First-principles data

Task: estimate the r2SCAN+rVV10 result for MgInF3 (C2/m).
Answer: vertical distance between the top and bottom atoms of a layer 5.90 Å, centre-to-centre layer separation in the crystal 8.41 Å and closest interlayer contact distance 3.44 Å

Task: estimate the r2SCAN+rVV10 result for CoPt2Se6 (C2/m).
Answer: vertical distance between the top and bottom atoms of a layer 2.78 Å, centre-to-centre layer separation in the crystal 5.50 Å and closest interlayer contact distance 3.43 Å

Task: estimate the r2SCAN+rVV10 result for Mg(AsF6)2 (P-1).
Answer: vertical distance between the top and bottom atoms of a layer 6.80 Å, centre-to-centre layer separation in the crystal 7.96 Å and closest interlayer contact distance 2.84 Å

Q: What does r2SCAN+rVV10 give for Ni2MnS6 (C2/m)?
A: The vertical distance between the top and bottom atoms of a layer is 2.64 Å, the lattice strain on going from bulk to free-standing monolayer is -0.2 %, the centre-to-centre layer separation in the crystal is 5.57 Å and the closest interlayer contact distance is 3.55 Å.

Q: What does r2SCAN+rVV10 give for RaPb2As2 (R-3m)?
A: The vertical distance between the top and bottom atoms of a layer is 7.25 Å, the lattice strain on going from bulk to free-standing monolayer is -1.5 %, the centre-to-centre layer separation in the crystal is 9.71 Å and the closest interlayer contact distance is 3.63 Å.

Q: What does r2SCAN+rVV10 give for Ba(NH3)2S2 (P-1)?
A: The vertical distance between the top and bottom atoms of a layer is 7.49 Å, the centre-to-centre layer separation in the crystal is 7.34 Å and the closest interlayer contact distance is 2.08 Å.

Q: What does r2SCAN+rVV10 give for Ba4InN (Cmcm)?
A: The vertical distance between the top and bottom atoms of a layer is 7.63 Å, the centre-to-centre layer separation in the crystal is 10.45 Å and the closest interlayer contact distance is 4.11 Å.

Q: What does r2SCAN+rVV10 give for CuTaPS5 (P-1)?
A: The vertical distance between the top and bottom atoms of a layer is 5.39 Å, the centre-to-centre layer separation in the crystal is 6.60 Å and the closest interlayer contact distance is 3.43 Å.